PBEsol+DMFT gives Mn₃P (I4̄, no. 82) a max. long-lived d moment (PM state) of 0.743 μ_B, a maximum instantaneous local moment of a d shell of 2.158 μ_B and a quasi-particle mass in units of the bare band mass of 1.802.
MS0 predicts that SnCdCl₆ (R3̄, no. 148) has a strong optical absorption onset E_onset at 10 μm⁻¹ of 3.405 eV, a reflectivity R(λ = 589 nm) of 11.93 %, an index of refraction at 589 nm of 2.055, an Im(ñ) at 589 nm of 0.000, an index of refraction at 193 nm of 2.246 and an Im(ñ) at 193 nm of 0.873.
DFT (LDA) gives Zn₄CdO₅ (Immm, no. 71) (under uniaxial strain of +3% in the [010] direction) a ΔE vs. the undeformed cell of 5.191 meV/atom and an axial stress under uniaxial loading (tensile positive) of 5.316 GPa.
DFT-r2SCAN gives SrRaSTe (P2/m, no. 10) (Pm ordered phase, 67% dissimilar pairs) an energy difference ΔE with respect to the R3m ordered configuration of 40.56 meV/atom.
DFT-PBEsol gives AuAgK₂Se₂ (C2/m, no. 12) (remark: without LO-TO splitting) a highest-frequency Γ mode without LO–TO splitting of 247 cm-1.
DFT-HSE06 gives AgPS (Pnma, no. 62) (+4.5% shear deformation between [010] and [100]) a theoretical band gap of 0.93 eV.
DFT-HSE06 predicts that GaCuBeSe₃ (Cc, no. 9) (biaxially strained by +1% in the (001) plane, cell otherwise fixed) has a theoretical smallest valence-to-conduction band gap at the same k-point of 2.042 eV, a ΔE vs. the undeformed cell of 2.045 meV/atom and an avg. in-plane stress (+ = tension) of 1.658 GPa.
DFT-PBEsol predicts that RuScLi₂O₆ (Fm3̄m, no. 225) has an average DOS within approximately ±0.2 eV of the Fermi level of 0.313 states/eV per atom.